In the lab, unstrained AgF (Fm-3m) shows a zone-centre TO phonon of 176 cm⁻¹ (low temperature). At the DFT-LDA level, NaCl-type AgF (+1.2% axial strain in the [001] direction) (remark: without LO-TO splitting) shows a highest Γ-point phonon frequency of 224 1/cm.